Simulation summary

We ran ωB97X-D3(BJ) on gaseous Si(SiCl3)Cl2⁻ (singlet, anion of: dichloro(trichlorosilyl)silicon) and found that its zero-point energy is 0.251 eV, its lowest harmonic wavenumber is 34 cm-1 and its highest harmonic wavenumber is 578 cm-1. We ran ωB97M-V/SMD//B3LYP-D4 with no outer waters on the aqueous conversion of [Cu(C2H8N2)2(H2O)2]²⁺ (octahedral, doublet, ligand bound by 4 amine N) to [Cu(C2H8N2)2]²⁺ (square planar, doublet, ligand bound by 4 amine N) (balanced by liquid water; ligand, in any protonation state: ethylenediamine) (remark: not checked against measurements) and found that its standard Gibbs energy change at 25 °C is 4.8 kJ/mol. When Ga-substituted wurtzite AlN (8.33% cation-site substitution) (zero external stress, random alloy modelled by one Al44Ga4N48 SQS) is calculated with r2SCAN meta-GGA (remark: the same calculation in r2SCAN+rVV10 missed its lab check), the electromechanical coupling kt² is 5.6 %. We ran ωB97M-V//ωB97X-D3(BJ) on the gas-phase ion-pair formation e⁻ + IrMe → Ir⁻ + CH3⁺ + e⁻ (remark: not checked against measurements) and found that its thermochemical threshold energy at 0 K is 11.19 eV. When the reaction NMe2* → NMe* + CH3* (ligand's decomposition on a metal; following HNMe2 → NMe2* + H) on Mo(110) clean surface (1.12 nm² supercell) is calculated with r2SCAN+rVV10, the activation barrier is 1.35 eV and the reverse barrier is 2.86 eV. We ran rev-vdW-DF2//r2SCAN+rVV10 on the reaction Si-H* + SiH2I2 → Si-I* + SiH3I on Si(100)-(2×1):H with one H per dimer atom (surface cell area 1.18 nm²) (remark: not checked against measurements) and found that its reaction energy (from the separated reactants to the adsorbed products) is -0.53 eV, its reaction energy (from the separated reactants to the separated products) is -0.28 eV and its desorption energy of the gaseous product is 0.25 eV. When a 180° ferroelectric domain wall lying in the (11-20) plane of wurtzite AlP (IDB in the armchair configuration) is calculated with r2SCAN+rVV10 (remark: not checked against measurements), the wall energy is 250.6 mJ/m², the barrier for the whole wall to move one step is 250.5 mJ/m², the field that removes the barrier for the whole wall to move at 0 K is 31 MV/cm and the change in polarization across the wall is 184.6 μC/cm². We ran harmonic transition-state theory on optB88-vdW//rev-vdW-DF2 on SiH4(a) → SiH3(a) + H(a) on the Ru(0001) surface with a preadsorbed oxygen density of 7.9 atoms/nm² (supercell area of 1.02 nm²) (remark: the same calculation in rev-vdW-DF2 missed its lab check on clean surfaces' barriers) and found that its log10 of the backward rate constant in s⁻¹ (300 °C, per site at unit coverages) is 12.8 and its log10 of the reaction probability per collision from the gas (300 °C, if the layer doesn't block it) is 0.0. We ran PBEsol + non-self-consistent spin-orbit coupling on rescaled r2SCAN geometries on a free-standing (111) nanofilm (thickness 0.46 nm) of W (tungsten) [Im-3m, No. 229] (5 monolayers, 300 K, transport along [10-1]) (remark: not checked against measurements; very sensitive to the Fermi level) and found that its ballistic conductance per width (Fermi level shifted by -0.2 eV) is 4.34 G₀/nm, its ballistic conductance per width (Fermi level shifted by -0.1 eV) is 3.85 G₀/nm, its ballistic conductance per width (Fermi level shifted by +0.1 eV) is 1.26 G₀/nm and its ballistic conductance per width (Fermi level shifted by +0.2 eV) is 2.20 G₀/nm. When the ligand transfer O* + NbCl5 → O-NbCl4* + Cl*, which hands Cl to a top Zn atom (originally bonded to 3 O) on clean wurtzite ZnO(10-10) surface (1.34 nm² supercell) is calculated with r2SCAN+rVV10 (remark: not checked against measurements; a higher saddle may lie on the way), the activation barrier (from the adsorbed state) is 0.19 eV, the transition-state energy (relative to the separated reactants) is -3.72 eV and the reverse barrier is 0.35 eV. We ran vdW-DF2 on CF adsorbed on the bare (0001) facet of Co (molecularly adsorbed at 1.19 per nm²) (remark: the same calculation in r2SCAN+rVV10 missed its lab check) and found that its adsorption energy (negative if bound) is -3.88 eV. When the reaction [C4H4N]* + MoO2Cl2 → Cl* + [C4H4N]MoO2Cl at a full inhibitor layer of pyrrole (bound by pyrrole + OH* → C4H4N* + H2O; 2.7 per nm²), less one molecule per cell, on amorphous Al2O3 with 7.2 OH per nm² (1.11 nm² cell) is calculated with r2SCAN+rVV10 (remark: not checked against measurements; from a constrained structure, not a true saddle; one patch of a glass that a learned potential made; the slab has a lower form), the transition-state energy (relative to the separated reactants) is -0.02 eV and the activation barrier (from the adsorbed state) is 1.22 eV.